DFT results

| compound | case | functional | remark | result |
|---|---|---|---|---|
| a bilayer of GaSe-type Ga2SSe (Se-Ga-Ga-S from the bottom) on SnS2 in AbC AbbA stacking | sites lettered from the bottom, anions in capitals, strained to a common lattice | rev-vdW-DF2 | not checked against measurements; sensitive to the choice of valence shells | vdW gap d_vdW (atomic plane to atomic plane) 3.061 Å |
| double-layer WSSe with AbA BcB stacking order and Se-terminated outer surfaces (planes Se, W, S, S, W, Se) | layers pressed together at 4 GPa, registry given from bottom to top, anions as capital letters | DFT-LDA | not checked against measurements | vdW gap d_vdW (atomic plane to atomic plane) 2.598 Å; potential step ΔV (upper minus lower vacuum) -153.7 mV; rigid-layer shear (C) mode frequency 27.6 cm-1; interlayer breathing mode frequency in the rigid-layer approximation 46.3 cm-1; VB splitting at K (top two bands) 172 meV; interlayer electrostatic potential difference (top minus bottom, averaged over each layer's atoms) -152.4 mV |
| double-layer MoSSe with AbA BcB stacking order and S-terminated outer surfaces (planes S, Mo, Se, Se, Mo, S) | ε_xx = ε_yy = -4%, atomic planes listed from the bottom, A/B/C for anions and a/b/c for cations | optB86b-vdW | not checked against measurements; sensitive to the choice of valence shells | vdW gap d_vdW (atomic plane to atomic plane) 3.291 Å |
| GaSe-type In2SeTe homobilayer with Se-terminated inner faces and Te-terminated outer faces in AbbA BaaB stacking, In pairs in the middle of each layer | stacking sequence read from the bottom up, capital letters denote anions | r2SCAN+rVV10 | not checked against measurements | vdW gap d_vdW (atomic plane to atomic plane) 3.099 Å; rigid-layer shear (C) mode frequency 12.5 cm-1; interlayer breathing mode frequency in the rigid-layer approximation 22.8 cm-1 |
| bilayer of GaSe-type GaInS2 (S-Ga-In-S from the bottom) on PtSe2 in AbC AbbA stacking | stacking notation starts at the bottom, capitals mark anions, common in-plane lattice imposed on the layers | optB86b-vdW | not checked against measurements; sensitive to the choice of valence shells | vdW gap d_vdW (atomic plane to atomic plane) 2.915 Å |
| a bilayer of GaSe-type Ga2SSe (S-Ga-Ga-Se from the bottom) on H-MoTe2 in AbA BccB stacking | sites lettered from the bottom, anions in capitals, strained to a common lattice | r2SCAN+rVV10 | not checked against measurements | vdW gap d_vdW (atomic plane to atomic plane) 3.364 Å; potential step ΔV (upper minus lower vacuum) 220.5 mV; rigid-layer shear (C) mode frequency 15.0 cm-1; interlayer breathing mode frequency in the rigid-layer approximation 25.2 cm-1; Δn_e transferred from the lower to the upper layer 0.54 ×10¹² cm⁻² |
| bilayer of H-WSeTe (Se-W-Te from the bottom) on H-WSeTe (Te-W-Se from the bottom) in AbA BaB stacking | stacking sequence read from the bottom up, capital letters denote anions | rev-vdW-DF2 | not checked against measurements; sensitive to the choice of valence shells | vdW gap d_vdW (atomic plane to atomic plane) 3.141 Å |
| bilayer of GaSe-type GaInTe2 (Te-Ga-In-Te from the bottom) on GaSe-type GaInTe2 (Te-In-Ga-Te from the bottom) in AbbA BaaB stacking | stacking sequence read from the bottom up, capital letters denote anions | rev-vdW-DF2 | not checked against measurements; sensitive to the choice of valence shells | vdW gap d_vdW (atomic plane to atomic plane) 3.408 Å |
| HfS2-supported HfSSe layer (Se-Hf-S upward) in AbC AcB registry | stacking notation starts at the bottom, capitals mark anions, common in-plane lattice imposed on the layers | rev-vdW-DF2 | not checked against measurements; sensitive to the choice of valence shells | vdW gap d_vdW (atomic plane to atomic plane) 3.069 Å |
| an antiparallel bilayer of GaSe-type AlS in AbbA BaaB stacking | sites lettered from the bottom, anions in capitals | rev-vdW-DF2 | not checked against measurements | vdW gap d_vdW (atomic plane to atomic plane) 3.192 Å; rigid-layer shear (C) mode frequency 19.7 cm-1; interlayer breathing mode frequency in the rigid-layer approximation 41.5 cm-1 |